formula  space group  system  theory  remark  result
Ga-doped tetragonal (P42/nmc) ZrO₂ with Ga on 6.25% of cation sites and compensating vacancies on 1.56% of O sites  -  polar-phase (111) in-plane lattice, ε∥ = +3%, this phase in its lowest-energy epitaxial orientation, single quasirandom Zr₃₀Ga₂O₆₃ supercell  HSE06 on r2SCAN+rVV10 geometries  not checked against measurements; the polar phase is strongly distorted; the tetragonal cell is distorted, and is tetragonal only on average  highest occupied level relative to that of the polar Pca2_1 film, aligned at the anions -0.12 eV; conduction band edge relative to that of the polar Pca21 film, with levels aligned at the anions 0.19 eV
B-Nb₂O₅  C2/c  point defect Sr_{Nb}  r2SCAN with HSE06 band edges  a charge may not be stable; such peaks were too low in GaN  emission peak energy for radiative electron capture in charge state 0 1.31 eV
one adsorbed Co atom on an Rh(110) substrate  -  -  transition-state theory on r2SCAN+rVV10 with PBEsol's prefactor  this method missed its lab check on barriers; the slab's magnetism may be an artefact  Γ_hop per path in the second easiest direction at 25 °C 2e-11 s⁻¹; Γ_hop per path in the second easiest direction at 100 °C 8.7e-07 s⁻¹; Γ_hop per path in the second easiest direction at 250 °C 0.16 s⁻¹; Γ_hop per path in the second easiest direction at 400 °C 140 s⁻¹
tetragonal rutile SnO₂  -  Al_{Sn}–Al_{Sn} complex, charge 0, spin 1, about C1 symmetry, nucleus: Al with 6 O at 1.87 to 2.17 Å, part of the defect, 2.17 Å from the atom with the most spin  r2SCAN on HSE06 geometries  the isotropic part lacks core polarization  isotropic ²⁷Al HFCC -6.03 MHz; ²⁷Al anisotropic hyperfine constant b (A∥ = a + 2b) 0.41 MHz